CuBiS2 in R3m | DFT (PBE) | theoretical band gap: 0.00 eV [measured: CuBiS2 (Pnma): band gap = 1.65 eV]
trigonal MgBeO2 in P3m1, #156, under uniaxial strain of +0.5% in the [1-100] direction | r2SCAN meta-GGA | theoretical smallest direct gap: 5.259 eV
trigonal MnFe2 in P-3m1, #164 | SevenNet-0 (machine-learned potential) | volume: 11.3 Å³/atom
Al4PAs2Sb in Pmm2, on the lattice of Ga4PAs2Sb | DFT (PBEsol) | lowest optical phonon at the zone centre (negative if imaginary): 62.33 cm⁻¹